Simulation summary

PSe2 (C2/m)
functional: r2SCAN+rVV10
remark: has imaginary modes
phonon ω_min (imaginary modes negative): -164 cm-1
frequency of the highest phonon mode: 410 cm-1